HSE06 predicts that Er on B's site in cubic BAs (F-43m) (remark: not converged with the cell's size; 4f levels left out) has a charge-state transition level (+1/0) referenced to the VBM of 0.53 eV and a charge-state transition level (+1/0) under the CBM of 1.30 eV.

DD-r2SCAN gives the hydrogen–hafnium complex (H_i–Hf_Al) in sapphire (alumina) (spin-polarized, total moment 1 μB at charge state +1 and 0 μB at charge state 0) (remark: one charge is never the lowest (negative U)) a charge-state transition level (+1/0) referenced to the VBM of 4.22 eV and a charge-state transition level (+1/0) under the CBM of 5.93 eV.

DD-r2SCAN gives interstitial carbon (C_i) in m-zirconia (total spin moment of 1 μB in the -1 charge state and 0 μB in the -2 charge state, with a metastable structure in the -1 charge state) (remark: one charge is never the lowest (negative U); the host also self-traps holes; such values missed their lab check) a spectral width of the emission at T = 0 K (h⁺ capture, initial q = -2) of 0.55 eV.

r2SCAN+rVV10 gives the reaction Zr* + F* + Htfac(g) → Zr(tfac)* + HF(g) (tfac = trifluoroacetylacetonate) at the added Zr atom (originally bonded to 6 F) on β-ZrF4(100) with one additional formula unit of ZrF4 (periodic surface cell, 1.54 nm² in area) (remark: not checked against measurements) a reaction energy of the ligand's uptake of -0.72 eV.

r2SCAN+rVV10//rev-vdW-DF2 gives the reaction SiCl2* → SiCl* + Cl* on Si-terminated Mo3Si(110) precovered with 14.8 F per nm² (1.35 nm² cell) (remark: not checked against measurements; the surface itself rearranges; the layer rearranges into a lower form than its reference; the layer rearranges into a higher form than its reference, and a lower one may exist; the layer has a lower arrangement that the search missed; may include a further rebuilding of the surface) a Δ_rE for separately adsorbed species of 0.13 eV.

HSE06 gives In on Si's site next to S on Si's site in diamond cubic Si (Fd-3m) (charge 0, spin 1/2, about C3v symmetry, nucleus: Si with 4 Si at 2.36 to 2.37 Å, 5.87 Å from the atom with the most spin, mean of 6 alike) (remark: probably depends on the cell's size; the isotropic part lacks core polarization) a ²⁹Si Fermi contact term of -19.5 MHz and an anisotropic ²⁹Si hyperfine constant b (A∥ = a + 2b) of -0.57 MHz.

r2SCAN ΔSCF on HSE06 geometries predicts that an O atom (bonded to 1 H at 0.97 Å, 2 In at 2.30 to 2.32 Å and 1 Hf at 2.50 Å; bonded to the added H; 0.3 Å into the amorphous HfO2 from the interface) at interstitial H (charge +1; at the interface) in a stack of HfO2 on In-terminated InP(001) (remark: atoms' shifts narrowly missed their lab check; one small model of the interface) has an E_B(O 1s, with defect) − E_B(O 1s, same atom without defect) of 2.22 eV.

r2SCAN gives ZnO:Na,Al (25 and 25 cat%, respectively), layered hexagonal structure with the layers fixed flat (fully relaxed Zn24Na12Al12O48 supercell, one special quasi-random structure) (remark: not checked against measurements) a cell parameter a of 3.493 Å and a cell parameter c of 4.295 Å.

binary-encounter-Bethe (BEB) theory on G0W0 levels//ωB97X-D3(BJ) gives gaseous BCl2(hfac) (name: dichloro(hexafluoroacetylacetonato)borane) (remark: not checked against measurements) a total EI cross section (12 eV) of 0.209 Å², a total EI cross section (15 eV) of 1.83 Å², a total EI cross section (20 eV) of 5.72 Å², a total EI cross section (30 eV) of 13.4 Å², a total EI cross section (50 eV) of 21.5 Å² and a total EI cross section (70 eV) of 24.3 Å².

r2SCAN+rVV10//rev-vdW-DF2 predicts that the reaction CH3CH2CH2CH3* → CH3CH2CH2CH2* + H* on Si-terminated TiSi(210) (axes b < c < a) (remark: the same calculation in rev-vdW-DF2 missed its lab check) has a barrier height from the adsorbed reactant to the transition state of 1.18 eV and an energy of the activated complex relative to the reactant in the gas phase of 0.66 eV.

HSE06 predicts that a complex of vanadium replacing silicon and boron replacing silicon in 4H-silicon carbide (4H polytype, charge -1, spin 1/2, on the hexagonal site of Si and the quasi-cubic site of Si, about C1 symmetry, nucleus: Si with 4 C at 1.87 to 1.90 Å, 3.2 Å from the atom with the most spin) has an atomic spin population (Voronoi partitioning) of 0.008 electrons, a s-projected spin magnetization within the atom's PAW sphere of 0.003 electrons and a site-projected net spin of p character (PAW sphere) of 0.005 electrons.

RPBE on r2SCAN geometries predicts that substitutional La on the Ni site in amorphous Ni50Zr50 (averaged over sites) (remark: not checked against measurements; a learned potential made the glass; some hops differ from the host atom's; only 2 sites gave a value; sites were chosen for an easy hop of the host's atom) has a binding energy to a neighboring Ni vacancy (positive = attractive) of 0.93 eV.